## H2MnO2, two-dimensional structure, -1% in-plane biaxial strain
GGA-PBEsol results
net spin moment: 1.00 μB/atom